Computed values

* gaseous NCl: PBE0-D3(BJ) dipole moment 1.14 D, HOMO energy -8.19 eV, calculated HOMO-LUMO gap 5.48 eV, zero-point energy 5.1 kJ/mol, standard entropy at 298 K 224 J/(mol K), harmonic wavenumber of the strongest infrared band 860 cm-1
* gaseous VBr3: PBE0-D3(BJ) dipole moment 0.62 D, HOMO energy -7.67 eV, calculated HOMO-LUMO gap 3.67 eV, zero-point energy 7.1 kJ/mol, standard entropy at 298 K 371 J/(mol K), harmonic wavenumber of the strongest infrared band 358 cm-1
* gaseous Ni(CO)2(OH2), name: aquadicarbonylnickel: ωB97M-V without VV10//ωB97X-D3(BJ) dipole moment 5.17 D
* gaseous CoCl2(NH3): PBE0-D3(BJ) dipole moment 5.87 D, HOMO energy -7.62 eV, calculated HOMO-LUMO gap 4.98 eV, zero-point energy 107.3 kJ/mol, standard entropy at 298 K 371 J/(mol K), harmonic wavenumber of the strongest infrared band 1223 cm-1
* gaseous BCl2CH3: ωB97X-D3(BJ) dipole moment 1.52 D
* gaseous Al2(C3H7S)6 (C3H7S has SMILES CC(C)[S-]), from the crystal with space group P-1, 1 formula unit per primitive cell, an ordered model of a disordered crystal: rev-vdW-DF2 dipole moment 0.00 D, mean Al-S bond length 2.285 Å
* free pair of neutral nitrogen and yttrium atoms, lowest electronic state located, positive if the negative end points away from Y: scalar-relativistic r2SCAN dipole moment (1 Å apart) 2.12 D, dipole moment (1.1 Å apart) 2.62 D, dipole moment (1.2 Å apart) 3.18 D, dipole moment (1.3 Å apart) 3.99 D, dipole moment (1.4 Å apart) 4.93 D, dipole moment (1.5 Å apart) 5.79 D
* free pair of neutral xenon and hafnium atoms, lowest electronic state located, positive if the negative end points away from Hf: scalar-relativistic r2SCAN dipole moment (0.4 Å apart) 1.08 D, dipole moment (0.45 Å apart) 3.58 D, dipole moment (0.5 Å apart) 2.43 D, dipole moment (0.6 Å apart) -2.59 D, dipole moment (0.7 Å apart) -3.75 D, dipole moment (0.8 Å apart) -4.15 D
* gaseous TeBr, name: tellurium monobromide: ωB97M-V without VV10//ωB97X-D3(BJ) dipole moment 1.10 D
* gaseous CF2I, name: difluoroiodomethyl radical: ωB97M-V without VV10//ωB97X-D3(BJ) dipole moment 0.74 D
* free pair of neutral selenium and barium atoms, lowest electronic state located, positive if the negative end points away from Ba: scalar-relativistic r2SCAN dipole moment (0.3 Å apart) -1.80 D, dipole moment (0.35 Å apart) -2.22 D, dipole moment (0.4 Å apart) -0.55 D, dipole moment (0.45 Å apart) -1.74 D, dipole moment (0.5 Å apart) -0.10 D, dipole moment (0.6 Å apart) 0.51 D
* gaseous B(CH2Ph)Cl2: PBE0-D3(BJ) dipole moment 1.34 D, HOMO energy -7.14 eV, calculated HOMO-LUMO gap 5.65 eV, zero-point energy 330.6 kJ/mol, standard entropy at 298 K 403 J/(mol K), harmonic wavenumber of the strongest infrared band 981 cm-1